First-principles data

Formula, Symmetry, Case, Theory, Remark, Result, measured
Zr4N4Cl3Br, -, "neutral Br-on-Cl antisite (site 2 of 2) in a sheet, 36-atom cell", GGA-PBEsol, doubtful, CBM depth below vacuum 4.72 eV, -
cubic scandium indium nitride ScIn₃N₄, "P4̄3m, #215", -, PET-MAD-S 1.6 (machine-learned potential), -, mixing energy relative to ScN and InN in the F4̄3m structure 18.27 meV per atom, -
Cd4Te3Se, P63mc, -, PET-OMat-S (machine-learned potential), -, mixing energy relative to CdTe and CdSe in the P63mc structure 5.677 meV per atom, -
Au(111) surface, -, 7.1 Å film, GGA-PBEsol, -, electronic density of states near the Fermi level (within about 0.2 eV) 0.317 states/eV per atom, -
TiAl2, -, "(001) film, about 12 Å thick, with Pt for the outermost Al", WC, -, DOS at the Fermi level 0.659 states/eV per atom, -
C54 TiGe₂(001) surface, "Fddd, #70", 6.6 Å film, r²SCAN, -, calculated E_g 0.00 eV, "bulk TiGe2 (Fddd): band gap 0 eV (metallic, no gap)"
monoclinic tantalum niobium phosphide TaNb₃P₄, "Cm, #8", -, PET-OMat-S (machine-learned potential), -, compression modulus 189 GPa, -
matlockite-type BaHCl(100) surface, -, 4.4 Å film, HSE, -, CBM depth below vacuum 1.31 eV, -
orthorhombic tantalum niobium phosphide TaNbP₂, "Imm2, #44", "As substitutional on P, 25% As", GGA-PBE, -, electronic density of states near the Fermi level (within about 0.4 eV) 0.242 states/eV per atom, -
tetragonal copper oxide CuO, "P4₂/mmc, #131", "Ag substitutional on Cu, 6.25% Ag", GGA-PBE, "doubtful: the average over energy may be far from the value at the Fermi level itself, and can even change the other way", electronic density of states near the Fermi level (within about 0.4 eV) 0.571 states/eV per atom, -
tetragonal Si₅C, "I4̄m2, #119", "N substitutional on C, 1 in 5", vdW-DF-cx, -, electronic density of states near the Fermi level (within about 0.4 eV) 0.130 states/eV per atom, -
wurtzite MgSe, P63mc, "(11-20) surface, 8.4 Å film", PBE+D3(BJ), doubtful: it includes the strain energy of another functional's geometry, surface formation energy 0.59 J m⁻², -
rhombohedral Li₂Sr₆SbAsO₁₂, "R3̄, #148", -, MACE-MPA-0 (machine-learned potential), -, Voigt–Reuss–Hill shear modulus 51.45 GPa; Hill-averaged Young's modulus 130.4 GPa; maximum zone-centre vibrational frequency of the computational cell 652.7 1/cm; ν_H 0.268; v_L (polycrystal) 5.707 km/s; polycrystalline transverse sound velocity 3.215 km/s, -
orthorhombic Sn₂SSe, "Pmc2₁, #26", -, r²SCAN, -, calculated E_g 0.78 eV, -
barium yttrium niobium oxide Ba₂YNbO₆, -, "(110) slab, about 9 Å thick", HSE, -, CBM depth below vacuum 2.70 eV, -
orthorhombic ZrGeTe₄, "Cmc2₁, #36", -, GGA-PBE, -, formation energy -0.52 eV atom⁻¹, -